Simulation summary

Nb5Cu [Cmmm], on the lattice of V5Cu / hybrid DFT (HSE06) / calculated energy gap: 0.00 eV
orthorhombic Pd<sub>2</sub>Si [Immm] / DFT (PBEsol) / bulk resistivity at room temperature: 8.0 μΩ cm; vs lab value: Pd2Si (P-62m): resistivity = 30 μΩ cm (single crystal, high-purity bulk)
trigonal HfIn<sub>2</sub>N<sub>3</sub> [P-3m1] / hybrid DFT (HSE06) / lowest optical phonon frequency at Γ (imaginary shown as negative): 83.38 cm-1
rhombohedral W<sub>3</sub>Ti<sub>2</sub> [R-3m], (0001) in-plane biaxial strain of +3%, no out-of-plane cell relaxation / MACE-MPA-0 (machine-learned potential) / lowest optical phonon frequency at Γ (imaginary shown as negative): 125.7 cm-1
ScCo2Pb [Fm-3m] / rMS-RPBEl / net magnetic moment μ: 0.35 μB/atom
tetragonal RhCaGeSi<sub>2</sub> [I4mm], same cell size and shape as SrRhGeSi<sub>2</sub> / DFT (r2SCAN) / ρ<sub>0</sub> × λ (∥ c): 16.24 10⁻¹⁶ Ω m²
3R β-CuCNS [R3m] / DD-r2SCANH / calculated energy gap: 3.93 eV; vs lab value: optical gap = 3.6 eV (β, p-type, absorption edge at 345 nm, diffuse reflectance)
monoclinic TiAg<sub>4</sub>TeS<sub>3</sub> [Cm] / PET-OMat-S (machine-learned potential) / ΔE<sub>f</sub>: -0.43 eV/atom
hexagonal AgCu<sub>3</sub> [P-6m2] / HISS / lowest optical phonon frequency at Γ (imaginary shown as negative): 54.27 cm-1
CoPt7Ge2 [Cm] / hybrid DFT (HSE06) / spin polarisation in the vicinity of the Fermi level: 7.72 % / largest local magnetic moment (spin contribution): 2.596 μB
monoclinic Nb<sub>2</sub>TaS<sub>6</sub> [Cm] / HSE06+D3(BJ) / calculated energy gap: 0.00 eV
orthorhombic MoTiGe<sub>2</sub>Si<sub>2</sub> [Amm2], -2% axial strain in the [001] direction / DFT (PBEsol) / lowest optical phonon frequency at Γ (imaginary shown as negative): 134.8 cm-1
orthorhombic InTi<sub>3</sub>O [Cmmm] / AM05 / average DOS within approximately ±0.2 eV of the Fermi level: 0.721 states/eV per atom
CaSn2Se3 [P-3m1] / PET-MAD-S 1.6 (machine-learned potential) / C<sub>44</sub>: 41.67 GPa / VRH Poisson's ratio: 0.267 / longitudinal acoustic velocity (polycrystalline average): 4.141 km/s / speed of sound (shear waves, polycrystal): 2.336 km/s / Debye temperature derived from elastic moduli: 256.9 K
hexagonal Al<sub>2</sub>Rh<sub>3</sub>Ba [P6/mmm] / DFT (r2SCAN) / average volume per atom: 18.3 A^3/atom
rhombohedral PtAg<sub>2</sub>F<sub>6</sub> [R-3], [1-100]–[0001] shear strain: +1.5% / DFT (r2SCAN) / static k value: 6.4